Calculated properties

With r2SCAN meta-GGA, we obtain for hexagonal IrSiTi [P-62m, no. 189] a density of states N(E) averaged over approximately E_F ± 0.2 eV of 0.576 states/eV per atom.
With r2SCAN meta-GGA, we obtain for tetragonal Co4MoNi3 [I4/mmm, no. 139] (at 6 GPa) a density of states N(E) averaged over approximately E_F ± 0.2 eV of 0.968 states/eV per atom, a spin polarisation near the Fermi level of -34.45 % and a maximum local spin moment of 1.500 μ_B.
With mBEEF, we obtain for rhombohedral Ga2N3Ti5 [R-3m, no. 166] (at 6 GPa) a density of states N(E) averaged over approximately E_F ± 0.2 eV of 0.485 states/eV per atom.
With HSEsol, we obtain for Hf3Pt2NiAl3 [P-62m] a density of states N(E) averaged over approximately E_F ± 0.2 eV of 0.190 states/eV per atom.
With r2SCAN meta-GGA, we obtain for L10 MnRh [P4/mmm, no. 123] (at the lattice parameters of VRh) a density of states N(E) averaged over approximately E_F ± 0.2 eV of 1.104 states/eV per atom, an avg. Fermi velocity v_F of 3.962 10⁵ m/s, a spin polarisation near the Fermi level of 46.12 % and a maximum local spin moment of 3.881 μ_B. In the lab, unstrained MnRh (tetragonal CuAu (L1_0) type, P4/mmm) shows an ordered moment of 2.3 μB (for Mn, 77 K, neutron diffraction).
With OFR2, we obtain for orthorhombic Nb5Pb [Cmmm, no. 65] (sheared by +3.6% between the [001] and [100] axes) a density of states N(E) averaged over approximately E_F ± 0.2 eV of 0.841 states/eV per atom.
With r2SCAN meta-GGA, we obtain for trigonal AgAuIn2Pd2 [P3m1, no. 156] (under biaxial strain of +3% in the (0001) plane) a density of states N(E) averaged over approximately E_F ± 0.2 eV of 0.359 states/eV per atom and a mean in-plane normal stress in the tension-positive convention of 6.330 GPa.
With DFT-LDA, we obtain for tetragonal Ga3PtRu2 [P4/mmm, no. 123] a density of states N(E) averaged over approximately E_F ± 0.2 eV of 0.485 states/eV per atom.
With OFR2, we obtain for orthorhombic GePb6Sn [Pmm2, no. 25] (at 0.5 GPa) a density of states N(E) averaged over approximately E_F ± 0.2 eV of 0.266 states/eV per atom.
Calculations on tetragonal B3N5Sb2 [I-4m2, no. 119] (at the lattice parameters of Al2B3N5) with SCAN+rVV10 yield a density of states N(E) averaged over approximately E_F ± 0.2 eV of 0.095 states/eV per atom.
With AM05, we obtain for PtPdGeSi [Pm] (-2% uniaxial strain along [001]) a density of states N(E) averaged over approximately E_F ± 0.2 eV of 0.247 states/eV per atom.
With DFT-LDA, we obtain for tetragonal CdPbSe2 [P4/mmm, no. 123] a density of states N(E) averaged over approximately E_F ± 0.2 eV of 0.188 states/eV per atom and an avg. Fermi velocity v_F of 6.187 10⁵ m/s.
Calculations on monoclinic Bi2GaIn [C2/m, no. 12] (under biaxial strain of +1.6% in the (001) plane) with DFT-LDA yield a density of states N(E) averaged over approximately E_F ± 0.2 eV of 0.411 states/eV per atom.
Calculations on tetragonal As4Cd2InV [I-4, no. 82] (under biaxial strain of +0.75% in the (001) plane) with DFT (PBEsol) yield a density of states N(E) averaged over approximately E_F ± 0.2 eV of 0.189 states/eV per atom, an E(ε) − E(0) of 0.462 meV atom⁻¹ and a mean in-plane normal stress in the tension-positive convention of 0.393 GPa.
With HISS, we obtain for monoclinic AlAu [P21/m, no. 11] (+1% strain applied along the [001] axis) a density of states N(E) averaged over approximately E_F ± 0.2 eV of 0.184 states/eV per atom.
Calculations on orthorhombic CdCu2Se4Sn [Pmm2, no. 25] (sheared by +3% between the [001] and [010] axes) with DFT-LDA yield a density of states N(E) averaged over approximately E_F ± 0.2 eV of 0.103 states/eV per atom, an E(ε) − E(0) of 1.682 meV atom⁻¹ and a shear stress τ of 0.751 GPa.